Simulation summary

TaWS2Se2 (P3m1), -1.5% biaxial strain in the (0001) plane by r2SCAN+rVV10 → ε$_{⊥}$ (normal to the (0001) plane) 0.552 %
BaCd2P2 (P-3m1), -0.8% biaxial strain in the (0001) plane by PBE → ε$_{⊥}$ (normal to the (0001) plane) 0.512 %
In3AlN4 (R3m), +0.8% biaxial strain in the (0001) plane by PBE → ε$_{⊥}$ (normal to the (0001) plane) -0.440 %
Hf$_{5}$CN$_{4}$ (R-3m, No. 166), -0.75% biaxial strain parallel to (0001) by LDA → ε$_{⊥}$ (normal to the (0001) plane) 0.624 %
magnesium diiodide (R-3m, No. 166), +1.5% biaxial strain parallel to (0001) by PBE+D3(BJ) → ε$_{⊥}$ (normal to the (0001) plane) -0.842 %
1T-HfS2 (P-3m1), +1.5% biaxial strain in the (0001) plane by PBE+D3(BJ) → ε$_{⊥}$ (normal to the (0001) plane) -0.587 %
24R-carborundum, -0.5% biaxial strain parallel to (0001) by PBEsol → ε$_{⊥}$ (normal to the (0001) plane) 0.107 %
Sn3SiSe8 (P-3m1), -2.25% biaxial strain in the (0001) plane by PBE+D3(BJ) → ε$_{⊥}$ (normal to the (0001) plane) 2.001 %
Co$_{6}$NbTa (P-6m2, No. 187), -1.2% biaxial strain parallel to (0001) by PBEsol → ε$_{⊥}$ (normal to the (0001) plane) 0.750 %
beta-Sn3N4 (P63/m), +1% biaxial strain in the (0001) plane by PBEsol → ε$_{⊥}$ (normal to the (0001) plane) -0.523 %
WNbS$_{2}$Se$_{2}$ (P3m1, No. 156), -2.4% biaxial strain parallel to (0001) by PBE+D3(BJ) → ε$_{⊥}$ (normal to the (0001) plane) 0.712 %
Ti$_{2}$SiPb (P-6m2, No. 187), -1% biaxial strain parallel to (0001) by PBEsol → ε$_{⊥}$ (normal to the (0001) plane) 0.965 %
PbSnCe$_{2}$O$_{6}$ (R3, No. 146), +3% biaxial strain parallel to (0001) by PBEsol → ε$_{⊥}$ (normal to the (0001) plane) -1.024 %
1T-stannic selenide, -1.5% biaxial strain parallel to (0001) by PBE+D3(BJ) → ε$_{⊥}$ (normal to the (0001) plane) 1.592 %
wurtzite AlSb (P63mc), -4.5% biaxial strain in the (0001) plane by PBEsol → ε$_{⊥}$ (normal to the (0001) plane) 2.469 %
SnGeSeTe (R3m, No. 160), -1.5% biaxial strain parallel to (0001) by PBEsol → ε$_{⊥}$ (normal to the (0001) plane) 1.634 %
MoWTe$_{4}$ (P-3m1, No. 164), -0.75% biaxial strain parallel to (0001) by rev-vdW-DF2 → ε$_{⊥}$ (normal to the (0001) plane) 0.357 %
InGaPAs (R3m), -1% biaxial strain in the (0001) plane by PBEsol → ε$_{⊥}$ (normal to the (0001) plane) 0.548 %
Sc$_{2}$YLaO$_{6}$ (P-3m1, No. 164), -1% biaxial strain parallel to (0001) by r2SCAN → ε$_{⊥}$ (normal to the (0001) plane) 1.025 %
GeSi$_{13}$ (R3m, No. 160), +3.6% biaxial strain parallel to (0001) by PBEsol → ε$_{⊥}$ (normal to the (0001) plane) -1.478 %
α-trigermanium tetranitride, +3% biaxial strain parallel to (0001) by LDA → ε$_{⊥}$ (normal to the (0001) plane) -1.901 %
Bi$_{3}$Te$_{2}$Se (P3m1, No. 156), -1% biaxial strain parallel to (0001) by PBE+D3(BJ) → ε$_{⊥}$ (normal to the (0001) plane) 1.135 %
Sn2HgSeTe2 (P-3m1), -0.5% biaxial strain in the (0001) plane by PBE → ε$_{⊥}$ (normal to the (0001) plane) 0.665 %
WSnS$_{3}$Se (P3m1, No. 156), -1% biaxial strain parallel to (0001) by r2SCAN+D3(BJ) → ε$_{⊥}$ (normal to the (0001) plane) 0.366 %